GGA-PBEsol gives triclinic ordered In₃Ga₀.₅Al₁.₅BSb₆ in P1, no. 1 a mean distance from B to its 4 nearest neighbours of 2.380 Å. GGA-PBE gives CsBSe3 in P21/c a mean distance from B to its 4 nearest neighbours of 2.074 Å.